tetragonal ordered MnSe0.5Te0.5 [P-4m2] by PBEsol (remark: not the ground state) -> formation energy 0.00 eV per atom
FePt3Ni2 [P2/m] by PET-OMat-S (machine-learned potential) -> formation energy -0.16 eV per atom
tetragonal NaSbTe2 [P4/mmm] by PET-OMat-S (machine-learned potential) -> formation energy -0.36 eV per atom
trigonal WMo3STe7 [P3m1] by LDA (remark: doubtful: it includes the strain energy of another functional's geometry) -> formation energy -0.31 eV per atom